Ti2Ni-type Mg2Pd, relaxed using the r2SCAN functional by r2SCAN + Boltzmann transport with a constant mean free path (remark: not checked against measurements) → transverse orbital magnetoresistance Δρ/ρ (averaged over three axes, with field times mean free path at 100 T nm) 11 %, transverse orbital magnetoresistance Δρ/ρ (averaged over three axes, with field times mean free path at 1000 T nm) 190 %, longitudinal orbital magnetoresistance Δρ/ρ (averaged over three axes, with field times mean free path at 100 T nm) 5.7 %, longitudinal orbital magnetoresistance Δρ/ρ (averaged over three axes, with field times mean free path at 1000 T nm) 52 %
α-quartz germanium dioxide (P3121), nearest-neighbor F_O–V_O pair, charge 0, spin 1/2, about C1 symmetry, nucleus: O with 2 Ge at 1.73 to 1.78 Å, 1.78 Å from the atom with the most spin, the lower in isotropic coupling's size of 2 such by HSE06 (remark: this charge is never the stable one) → isotropic ¹⁷O hyperfine coupling a -28.2 MHz, axial ¹⁷O hyperfine coupling b (A∥ = a + 2b) -8.15 MHz, quadrupole coupling eQVzz/h of ¹⁷O -7.40 MHz, field-gradient asymmetry η 0.59, net spin on the atom (in its Voronoi cell) 0.045 electrons, net s spin on the atom (in its PAW sphere) 0.003 electrons
bare W(110) surface, C atom (bonded to 2 H and 2 C) of intact adsorbed butanal, θ = 0.88 nm⁻² by PBEsol ΔSCF on r2SCAN+rVV10 geometries (remark: not checked against measurements) → core-level C 1s binding-energy shift (relative to C bonded to 2 H and 2 C in gaseous butanal, 1.52 and 1.52 Å from its heavy neighbours, after adding the adsorbate-free surface's work function) -1.00 eV
anion-doped polar o-ZrO2 with 3.12% of the anion sites occupied by N and 1.56% of the O sites vacant as charge compensation, sharing the in-plane lattice of the polar phase's (001) film at +2% biaxial strain, in the orientation where its own energy is lowest, Zr32O61N2 computational cell by HSE06 on r2SCAN+rVV10 geometries (remark: not checked against measurements) → highest filled level relative to the polar Pca21 film's (aligned at the anions) -0.16 eV, lowest empty level relative to the polar Pca21 film's (aligned at the anions) 0.03 eV